short-circuited Pt/o-Hf$_{0.5}$Zr$_{0.5}$O$_2$/Pt heterostructure (polar Pca2_1 phase, all layers (111)-oriented), 6 cation planes thick, ordered alloy, fcc Pt strained to fit the film, abrupt single-domain model, polarization counted from cubic fluorite, with 1/2 H added for each outermost cation at its top interface, at the top electrode by PBEsol on r2SCAN+rVV10 geometries (remark: the same calculation in r2SCAN+rVV10 missed its lab check; an electrode reconstructed; includes any change in the interface's bonding) → ferroelectric modulation of the electron barrier height (polarisation away from minus towards the electrode) -0.08 eV
ferroelectric Pca2_1 Hf$_{0.5}$Zr$_{0.5}$O$_2$(001) film sandwiched between Ti-terminated TiN(111) electrodes under short-circuit conditions, 8 cation planes thick, ordered alloy, rock-salt TiN strained to fit the film, abrupt single-domain model, polarization counted from cubic fluorite, with Hf in place of all the outermost cations at its top interface, at the bottom electrode by PBEsol on r2SCAN+rVV10 geometries (remark: the same calculation in r2SCAN+rVV10 missed its lab check; includes any change in the interface's bonding) → ferroelectric modulation of the electron barrier height (polarisation away from minus towards the electrode) 0.43 eV